Simulation summary

Compound & Symmetry & System & Method & Result \\
\hline
BaSi$_6$N$_8$ & Imm2, #44 & (100)-plane biaxial strain: +0.5% & HSE06@PBE & computed band gap 4.57 eV \\
SnHfS$_3$ & Pnma, #62 & -3% strain along [010], no Poisson relaxation & PBEsol & mean nearest-neighbour (NN) spacing 2.530 angstrom; minimum first-shell distance around Hf 2.504 angstrom; d$_{max}$ from Hf to its first coordination shell 2.546 angstrom \\